DFT-PBEsol run on BaSrCaTeO6 (Cm) (remark: doubtful) finished: hole conductivity effective mass (directional harmonic mean) = 2.535 m_0
SCAN+rVV10 run on Mg2BeHgZn2Te6 (C2, no. 5) finished: hole conductivity effective mass (directional harmonic mean) = 0.295 m_0
rMGGAC run on MgAs2O6 (P-31m) (remark: doubtful) finished: hole conductivity effective mass (directional harmonic mean) = 3.241 m_0
DFT-PBEsol run on CsTlCu2Br2Cl2 (C2, no. 5) finished: hole conductivity effective mass (directional harmonic mean) = 2.312 m_0, maximum zone-centre phonon frequency ω_max of the modelled cell = 389.7 cm⁻¹, formation energy referenced to the I222 phases of CsTlCu2Cl4 and CsTlCu2Br4 = 1.902 meV per atom
MS0 run on CdZn3STe3 (R3m, no. 160) finished: hole conductivity effective mass (directional harmonic mean) = 0.236 m_0
DFT-r2SCAN run on Sr4Br7Cl (P-43m) finished: hole conductivity effective mass (directional harmonic mean) = 0.906 m_0, maximum zone-centre phonon frequency ω_max of the modelled cell = 147.0 cm⁻¹, formation energy referenced to the Fm-3m phases of SrCl2 and SrBr2 = 6.299 meV per atom
TASK run on ScIn3S6 (R3) finished: hole conductivity effective mass (directional harmonic mean) = 1.001 m_0
GAM run on magnesium cadmium zinc sulfide (MgCd2ZnS4) (R3m, no. 160) finished: hole conductivity effective mass (directional harmonic mean) = 0.546 m_0, G_VRH = 20.96 GPa, E_Hill = 55.27 GPa, c11 = 83.95 GPa, c12 = 36.85 GPa
AK13 run on Cs3Rb3ZnHg2Te3 (Imm2, no. 44) (remark: doubtful) finished: hole conductivity effective mass (directional harmonic mean) = 1.563 m_0
MS1 run on potassium azide (KN3) (P4/mmm, no. 123) finished: hole conductivity effective mass (directional harmonic mean) = 2.150 m_0
TM run on aluminum hafnium tantalum oxide (AlHfTaO6) (P4_2nm, no. 102) finished: hole conductivity effective mass (directional harmonic mean) = 1.911 m_0
DFT-PBEsol run on rubidium gold chloride (Rb3AuCl2) (I4/mmm, no. 139) finished: hole conductivity effective mass (directional harmonic mean) = 0.910 m_0, G_VRH = 7.06 GPa, E_Hill = 18.18 GPa, c11 = 23.00 GPa, c12 = 15.50 GPa
SCAN run on FrInTe2 (P63/mmc) finished: hole conductivity effective mass (directional harmonic mean) = 0.498 m_0
DFT-r2SCAN run on cesium rubidium zinc telluride (CsRbZnTe) (F-43m, no. 216) finished: hole conductivity effective mass (directional harmonic mean) = 0.846 m_0
DFT-HSE06 run on CaFeOS (Cmc2_1, no. 36) finished: hole conductivity effective mass (directional harmonic mean) = 1.882 m_0, maximum zone-centre phonon frequency ω_max of the modelled cell = 678.2 cm⁻¹, maximum local spin moment = 3.272 μB
MS0 run on calcium lead iodide (CaPb2I6) (C2/m, no. 12) finished: hole conductivity effective mass (directional harmonic mean) = 0.767 m_0
r2SCAN+D4 run on Be4SO3 (P-43m) (remark: doubtful) finished: hole conductivity effective mass (directional harmonic mean) = 0.689 m_0
DFT-HSE06 run on cesium potassium lanthanum iodide (Cs2KLaI6) (Fm-3m, no. 225) (remark: doubtful) finished: hole conductivity effective mass (directional harmonic mean) = 1.405 m_0
EV93 run on cesium copper antimonide (Cs5CuSb2) (R-3m, no. 166) finished: hole conductivity effective mass (directional harmonic mean) = 0.993 m_0
DFT-r2SCAN run on ordered Cd0.8Zn0.2Te (I-4m2, no. 119) finished: hole conductivity effective mass (directional harmonic mean) = 0.222 m_0
mBJ run on O3-sodium cobalt oxide (R-3m, no. 166) finished: hole conductivity effective mass (directional harmonic mean) = 4.029 m_0
DFT-PBEsol run on InAuZrCl6 (P3m1) (remark: doubtful) finished: hole conductivity effective mass (directional harmonic mean) = 0.941 m_0
DFT-r2SCAN run on Zn2HgAsI3 (Pm, no. 6) finished: hole conductivity effective mass (directional harmonic mean) = 0.352 m_0, maximum zone-centre phonon frequency ω_max of the modelled cell = 255.7 cm⁻¹
TASK run on nickel chromium tin oxide (NiCr2SnO6) (R3, no. 146) (remark: doubtful) finished: hole conductivity effective mass (directional harmonic mean) = 5.258 m_0